Calculations on W2ZrS6 in P3m1 (-1.5% biaxial strain in the (0001) plane, other dimensions held) with PBE+D3(BJ) (remark: doubtful) yield a D(E) averaged from about 0.2 eV below to about 0.2 eV above E_F of 0.135 states/eV per atom.
With DFT-PBEsol, we obtain for a sheet of Re3Se5Te a D(E) averaged from about 0.2 eV below to about 0.2 eV above E_F of 0.314 states/eV per atom.
Calculations on MoCrN in #129 with WC yield a D(E) averaged from about 0.2 eV below to about 0.2 eV above E_F of 0.558 states/eV per atom.
With LDA (VWN), we obtain for CoAl in #12 (FM spin arrangement) a D(E) averaged from about 0.2 eV below to about 0.2 eV above E_F of 0.836 states/eV per atom and a max. atomic spin moment m_s of 0.000 Bohr magnetons.
With LAK, we obtain for CuIn2 in #225 (keeping the AuIn2 lattice) a D(E) averaged from about 0.2 eV below to about 0.2 eV above E_F of 0.387 states/eV per atom and an average band velocity magnitude at E_F of 12.10 10⁵ m/s.
With PBE+D3(BJ), we obtain for mitrofanovite Pt3Te4 in R-3m (+1.6% biaxial strain in the (0001) plane, other dimensions held) a D(E) averaged from about 0.2 eV below to about 0.2 eV above E_F of 0.341 states/eV per atom, a strain energy per atom of 8.317 meV per atom and a mean in-plane normal stress in the tension-positive convention of 3.455 GPa.
With PW91, we obtain for Co6PtNi in #123 a D(E) averaged from about 0.2 eV below to about 0.2 eV above E_F of 1.095 states/eV per atom, a spin polarization near the Fermi level of -69.14 % and a max. atomic spin moment m_s of 1.732 Bohr magnetons.
With revTPSS, we obtain for hcp Ru in #194 (at 8 gigapascals) a D(E) averaged from about 0.2 eV below to about 0.2 eV above E_F of 0.751 states/eV per atom and an average band velocity magnitude at E_F of 7.120 10⁵ m/s.